B2 FeCo by DFT (PBE) (remark: without LO-TO splitting) => highest Γ-point phonon frequency 240 1/cm